Calculated properties

formula & symmetry & case & method & remark & result \\
\hline
Rb2NaBiCl6 & P4/mmm & - & WC & - & calculated bandgap energy 1.55 eV \\
ScNi2 & Fd-3m & - & r2SCAN meta-GGA & - & lowest zone-center optical phonon frequency (negative if imaginary) 121.7 cm⁻¹ \\
matlockite-type BaFI & - & - & PBE+D3(BJ) & - & calculated bandgap energy 4.18 eV \\
Ba2PbHf3O9 & P4/mmm & - & GGA-PBEsol & - & density ρ 9.028 g/cm^3; ⟨d_NN⟩ 2.240 angstrom; a 4.145 angstrom; unit cell dimension c 12.43 angstrom; average Hf-site bond length (6 nearest neighbors) 2.072 angstrom \\
CoNi2B3 & C2/m & - & MACE-MPA-0 (machine-learned potential) & - & lowest zone-center optical phonon frequency (negative if imaginary) 131.5 cm⁻¹ \\
SnPtS3Se & P3m1 & (0001) in-plane biaxial strain of -1.6% & DFT-LDA & - & calculated lowest direct band-gap energy E_dir 1.184 eV \\
InGaAlP3 & P3m1 & - & GW (G0W0@LDA) & - & calculated lowest direct band-gap energy E_dir 1.631 eV \\
TaMo2 & I4/mmm & - & r2SCAN meta-GGA & - & DOS near E_F (about ±0.2 eV) 0.390 states/eV per atom; Fermi velocity averaged over the Fermi surface 8.255 10⁵ m/s \\
ScInAlN3 & Imm2 & +1.6% axial strain in the [001] direction & GGA-PBEsol & - & distance from scandium to the furthest atom in its first coordination sphere 2.319 angstrom; average Poisson strain -0.367 % \\
PrTiO2S & P4/mmm & - & GGA-PBE & not the ground state & a 3.979 angstrom; unit cell dimension c 4.797 angstrom; density ρ 5.528 g/cm^3; ⟨d_NN⟩ 2.236 angstrom \\
NbW3Se8 & Imm2 & - & PBE+D3(BJ) & - & distance from tungsten to the furthest atom in its first coordination sphere 2.546 angstrom \\
SnSi5Ge6 & P-4m2 & - & GGA-PBEsol & - & a 3.988 angstrom; unit cell dimension c 16.97 angstrom; density ρ 4.276 g/cm^3; ⟨d_NN⟩ 2.431 angstrom \\
ordered Hf0.25Zr0.75O2 & P2 & - & SevenNet-0 (machine-learned potential) & without LO-TO splitting & highest-frequency Γ mode without LO–TO splitting 717 cm⁻¹ \\
InSbPAs & Pmm2 & - & GGA-PBEsol & - & a 3.981 angstrom; b-axis length 5.544 angstrom; unit cell dimension c 4.068 angstrom; density ρ 6.334 g/cm^3; ⟨d_NN⟩ 2.705 angstrom; minimum first-shell coordination distance d_min of P 2.713 angstrom \\
HfZrSi2O8 & I-4m2 & +2.4% uniaxial strain along [100] & GGA-PBE & - & strain energy per atom 6.069 meV per atom; uniaxial stress (+ tensile, − compressive) 7.391 GPa \\
Cu2MgHfS4 & P-3m1 & - & MACE-MPA-0 (machine-learned potential) & - & volume 21.0 A^3/atom \\